{"formula": "(CH3)3CNH2_ads on molybdenum (111)", "xc": "r²SCAN+rVV10//rev-vdW-DF2", "remark": "the same calculation in rev-vdW-DF2 missed its lab check on binding energies", "harmonic free energy of adsorption at 10 Pa (200 °C) [eV]": -0.25, "harmonic free energy of adsorption at 10 Pa (300 °C) [eV]": 0.00, "harmonic free energy of adsorption at 10 Pa (400 °C) [eV]": 0.25}